First-principles data

compound & symmetry & case & theory & result \\
\hline
AcUO4 & No. 12 & - & PET-OMat, on slabs that it relaxed and DFT didn't & ⟨γ⟩_Wulff (MLIP-only slab relaxation) 0.48 J/m^2; area fraction of the dominant facet family in the Wulff shape (slabs relaxed by MLIP only) 70 %; flatness of the equilibrium crystal shape from slabs relaxed only with a machine-learned interatomic potential 1.07; equilibrium morphology elongation from slabs optimized solely with a machine-learned force field 1.82; Wulff particle sphericity Ψ (slabs relaxed by MLFF only) 0.77 \\
KAuF4 & No. 140 & face: (0 0 1) & PET-OMat, on slabs that it relaxed and DFT didn't & ⟨γ⟩_Wulff (MLIP-only slab relaxation) 0.18 J/m^2; area fraction of the dominant facet family in the Wulff shape (slabs relaxed by MLIP only) 50 %; flatness of the equilibrium crystal shape from slabs relaxed only with a machine-learned interatomic potential 1; equilibrium morphology elongation from slabs optimized solely with a machine-learned force field 1.23; Wulff particle sphericity Ψ (slabs relaxed by MLFF only) 0.90; percentage of {001} faces in the equilibrium morphology by area, from slabs optimized solely with a machine-learning force field 15 % \\
Sr2Zn2O2SeS & No. 156 & - & PET-OMat, on slabs that it relaxed and DFT didn't & ⟨γ⟩_Wulff (MLIP-only slab relaxation) 0.57 J/m^2; area fraction of the dominant facet family in the Wulff shape (slabs relaxed by MLIP only) 59 %; flatness of the equilibrium crystal shape from slabs relaxed only with a machine-learned interatomic potential 1; equilibrium morphology elongation from slabs optimized solely with a machine-learned force field 2.22; Wulff particle sphericity Ψ (slabs relaxed by MLFF only) 0.87 \\
SrUN2 & R-3m & - & PET-OMat, on slabs that it relaxed and DFT didn't & ⟨γ⟩_Wulff (MLIP-only slab relaxation) 0.56 J/m^2; area fraction of the dominant facet family in the Wulff shape (slabs relaxed by MLIP only) 61 %; flatness of the equilibrium crystal shape from slabs relaxed only with a machine-learned interatomic potential 1.43; equilibrium morphology elongation from slabs optimized solely with a machine-learned force field 1; Wulff particle sphericity Ψ (slabs relaxed by MLFF only) 0.86 \\
SrLa2S3F2 & P4/nmm & - & PET-OMat, on slabs that it relaxed and DFT didn't & ⟨γ⟩_Wulff (MLIP-only slab relaxation) 0.42 J/m^2; area fraction of the dominant facet family in the Wulff shape (slabs relaxed by MLIP only) 53 %; flatness of the equilibrium crystal shape from slabs relaxed only with a machine-learned interatomic potential 1.55; equilibrium morphology elongation from slabs optimized solely with a machine-learned force field 1; Wulff particle sphericity Ψ (slabs relaxed by MLFF only) 0.85 \\
cubic BaSnO3 & - & - & PET-OMat, on slabs that it relaxed and DFT didn't & ⟨γ⟩_Wulff (MLIP-only slab relaxation) 1.01 J/m^2; area fraction of the dominant facet family in the Wulff shape (slabs relaxed by MLIP only) 46 %; flatness of the equilibrium crystal shape from slabs relaxed only with a machine-learned interatomic potential 1; equilibrium morphology elongation from slabs optimized solely with a machine-learned force field 1; Wulff particle sphericity Ψ (slabs relaxed by MLFF only) 0.97 \\
EuAl2Ge2 & No. 164 & face: (0 0 1) & PET-OMat, on slabs that it relaxed and DFT didn't & ⟨γ⟩_Wulff (MLIP-only slab relaxation) 0.62 J/m^2; area fraction of the dominant facet family in the Wulff shape (slabs relaxed by MLIP only) 83 %; flatness of the equilibrium crystal shape from slabs relaxed only with a machine-learned interatomic potential 1; equilibrium morphology elongation from slabs optimized solely with a machine-learned force field 1.15; Wulff particle sphericity Ψ (slabs relaxed by MLFF only) 0.86; percentage of {001} faces in the equilibrium morphology by area, from slabs optimized solely with a machine-learning force field 8 % \\
ZrSiSe & No. 129 & - & PET-OMat, on slabs that it relaxed and DFT didn't & ⟨γ⟩_Wulff (MLIP-only slab relaxation) 0.26 J/m^2; area fraction of the dominant facet family in the Wulff shape (slabs relaxed by MLIP only) 86 %; flatness of the equilibrium crystal shape from slabs relaxed only with a machine-learned interatomic potential 11.75; equilibrium morphology elongation from slabs optimized solely with a machine-learned force field 1; Wulff particle sphericity Ψ (slabs relaxed by MLFF only) 0.41 \\
Li2CaMo2N4 & R-3m & - & PET-OMat, on slabs that it relaxed and DFT didn't & ⟨γ⟩_Wulff (MLIP-only slab relaxation) 0.12 J/m^2; area fraction of the dominant facet family in the Wulff shape (slabs relaxed by MLIP only) 95 %; flatness of the equilibrium crystal shape from slabs relaxed only with a machine-learned interatomic potential 35.46; equilibrium morphology elongation from slabs optimized solely with a machine-learned force field 1; Wulff particle sphericity Ψ (slabs relaxed by MLFF only) 0.21 \\
ZnGeF6 & No. 148 & - & PET-OMat, on slabs that it relaxed and DFT didn't & ⟨γ⟩_Wulff (MLIP-only slab relaxation) 0.31 J/m^2; area fraction of the dominant facet family in the Wulff shape (slabs relaxed by MLIP only) 98 %; flatness of the equilibrium crystal shape from slabs relaxed only with a machine-learned interatomic potential 1; equilibrium morphology elongation from slabs optimized solely with a machine-learned force field 1.08; Wulff particle sphericity Ψ (slabs relaxed by MLFF only) 0.81 \\
GaAlF6 & No. 148 & - & PET-OMat, on slabs that it relaxed and DFT didn't & ⟨γ⟩_Wulff (MLIP-only slab relaxation) 0.76 J/m^2; area fraction of the dominant facet family in the Wulff shape (slabs relaxed by MLIP only) 37 %; flatness of the equilibrium crystal shape from slabs relaxed only with a machine-learned interatomic potential 1.02; equilibrium morphology elongation from slabs optimized solely with a machine-learned force field 1; Wulff particle sphericity Ψ (slabs relaxed by MLFF only) 0.95 \\
Na2BaSnTe4 & No. 121 & face: (0 0 1) & PET-OMat, on slabs that it relaxed and DFT didn't & ⟨γ⟩_Wulff (MLIP-only slab relaxation) 0.22 J/m^2; area fraction of the dominant facet family in the Wulff shape (slabs relaxed by MLIP only) 32 %; flatness of the equilibrium crystal shape from slabs relaxed only with a machine-learned interatomic potential 1.01; equilibrium morphology elongation from slabs optimized solely with a machine-learned force field 1; Wulff particle sphericity Ψ (slabs relaxed by MLFF only) 0.93; percentage of {001} faces in the equilibrium morphology by area, from slabs optimized solely with a machine-learning force field 19 % \\